| compound | functional | valence-band edge of GeAsSe above that of Bi12GeO20 [eV] | conduction-band edge of GeAsSe above that of Bi12GeO20 [eV] |
|---|---|---|---|
| Pnna GeAsSe(001) on I23 Bi12GeO20(100) | r²SCAN+rVV10 with HSE06 band edges | 0.394 | -0.699 |